Formula, Symmetry, System, Theory, Specific surface energy [J/m²]
(11-20)-oriented YAs3S6 surface, R-3, -, r2SCAN+rVV10, 0.1
Ta8Ir, R-3, (01-12) surface, r2SCAN+rVV10, 3.3
(010)-oriented Th5Rh2 surface, C2/c, -, r2SCAN meta-GGA, 1.2
PKU-5 (Al4B6O15), -, (02-21) surface, r2SCAN+rVV10, 1.4